With r2SCAN, we obtain for the (101) face of marcasite-type FeSe₂ (Se-terminated, with Fe beneath) a change in distance of the outermost Se atoms from the slab midplane on relaxation of -0.07 angstrom.
Calculations on the (131) face of monoclinic Sc₆SiS₅ (C2/m) (Sc₆SiS₅-terminated, with Sc₆SiS₅ beneath) with r2SCAN yield a change in distance of the outermost S atoms from the slab midplane on relaxation of 0.08 angstrom and a change in distance of the outermost Si atoms from the slab midplane on relaxation of 0.25 angstrom.
With r2SCAN, we obtain for the (001) face of orthorhombic Nb₇B₄C₄ (Immm) (NbC-terminated, with NbC and Nb beneath) a change in distance of the outermost C atoms from the slab midplane on relaxation of -0.01 angstrom and a change in distance of the outermost Nb atoms from the slab midplane on relaxation of -0.11 angstrom.
With r2SCAN+U, we obtain for the (10-14) face of rhombohedral MgNiO₃ (R-3) (O-terminated, with 2 O beneath) a change in distance of the outermost O atoms from the slab midplane on relaxation of -0.07 angstrom.